| Compound | Case | Method | Remark | Infrared intensity I_⊥ (per cell, field perpendicular to the surface plane) [km/mol] |
|---|---|---|---|---|
| α-cristobalite SiO₂(101) with a single-silanol density of 4.9 nm⁻² | band of the bend of OH bonded to Si (mixed with the Si-O stretch of OH bonded to Si; motion of the slab's own bonds; the higher in wavenumber of 2 such; 4 modes per cell), 1.6 nm² cell | r²SCAN+rVV10 | not checked against measurements | 3.7 |